{"formula": "In2PSb", "sg": "P3m1", "case": "Si substituting for P, 1 in 9", "xc": "HSE06 hybrid DFT", "ΔE_sub [eV]": 1.28}
{"formula": "V3Cr4", "sg": "R-3", "case": "Sn substituting for V, 1 in 12", "xc": "HSE06 hybrid DFT", "ΔE_sub [eV]": 1.30}
{"formula": "TaB", "sg": "Cmcm, no. 63", "case": "Hf-on-Ta substitution, sublattice concentration 1/14", "xc": "vdW-DF-cx", "remark": "doubtful: it includes the strain energy of another functional's geometry", "ΔE_sub [eV]": 0.02}
{"formula": "zinc-blende SiGe", "sg": "F-43m", "case": "Rh substituting for Si, 1 in 16", "xc": "DFT (PBEsol)", "ΔE_sub [eV]": 0.88}